1. LiCu3 (space group No. 139): HSE06 computed band gap 0.0 eV